With r2SCAN meta-GGA, we obtain for a Hf_Nb center in Sr₃Nb₄O₁₂ in Im3̄, No. 204 (1/8 substitution) a mean density of states in a window of roughly ±0.4 eV centred on EF of 0.169 states/eV per atom.
Calculations on a Li_Mg center in BaMgAg in Pnma, No. 62 (1/8 substitution) with HSE06 hybrid DFT yield a mean density of states in a window of roughly ±0.4 eV centred on EF of 0.595 states/eV per atom.
With DFT (PBEsol), we obtain for a V_Nb× center (site 2 of 5) in TiNb₁₂Al₃ in Pmmm, No. 47 (supercell of 32 atoms) a mean density of states in a window of roughly ±0.4 eV centred on EF of 1.034 states/eV per atom.
Calculations on Pt₃B₂ in R3̄c, No. 167 with MS-B86bl yield a mean density of states in a window of roughly ±0.4 eV centred on EF of 0.143 states/eV per atom.
With HSE06 hybrid DFT, we obtain for a Si_C center (next to 3 Hf, 1 Nb and 2 Ta) in Hf₃Ta₄NbC₈ in P2/m, No. 10 (1/16 substitution) a mean density of states in a window of roughly ±0.4 eV centred on EF of 0.228 states/eV per atom.
Calculations on Pt₃Ge in I4/mcm, No. 140 with r²SCAN+SOC yield a mean density of states in a window of roughly ±0.4 eV centred on EF of 0.351 states/eV per atom.
Calculations on Ti₂Ga in Cmcm, No. 63 with LDA (VWN) yield a mean density of states in a window of roughly ±0.4 eV centred on EF of 1.107 states/eV per atom.
Calculations on a Teᵢ× center in Ca₆LaTe₈ in I4/mmm, No. 139 (supercell of 30 atoms) with r2SCAN meta-GGA (remark: doubtful: a missing or small moment may come from starting with too little spin, or none) yield a mean density of states in a window of roughly ±0.4 eV centred on EF of 0.176 states/eV per atom.